SG4 predicts that Ag2CdPbTe4 (space group I-42m, No. 121) has a calculated band gap of 0.0 eV.